Al monomer on monolayer WS2, unreacted with the surface; r²SCAN+rVV10 (remark: this method missed its lab check); binding energy relative to the free atom (positive = bound): 1.10 eV
Ru (0001), bare, reaction Ru(C6H6)(chd) → Ru(chd)* + C6H6* (Ru(C6H6)(chd) = (benzene)(1,3-cyclohexadiene)ruthenium) at a full inhibitor layer of acetic acid (bound by AcOH → C2H3O2* + ½ H2; 7.6 per nm²), slab cell with a surface area of 1.57 nm²; optB88-vdW//r²SCAN+rVV10 (remark: not checked against measurements; a structure isn't fully relaxed; a surface atom is drawn up, over an unknown barrier; the top may be a constrained point on the way into the layer); transition-state energy relative to the separated reactants: 5.35 eV; transition-state energy difference between the inhibited and uninhibited surfaces (inhibited − uninhibited, each at its best site): 7.74 eV
clean Mo(100) surface after uptake of 2.5 N atoms/nm², removal of one surface atom as Mo(g), A = 0.79 nm² per surface cell; RPBE//r²SCAN+rVV10 (remark: not checked against measurements; an upper bound; r2SCAN+rVV10's magnetism here may be an artefact); removal energy of the most easily removed site found, with surface species providing any ligands: 6.04 eV
first transition state in the aqueous cleavage of the Si-O bond of Si(OH)-O at a corner of the cube Si8O12, whose other corners bear H (a cluster model of SiO2) by HF2⁻, 3 further explicit waters, etchant at 1 mol/L, associative path; at this point: Si-F forms; B3LYP-D4/C-PCM; length of the Si–O bond to the leaving group: 1.642 Å; imaginary frequency (absolute value): 128 cm⁻¹; Si···F distance for the bond being formed: 2.162 Å; bond angle between the attacking and departing groups: 81 deg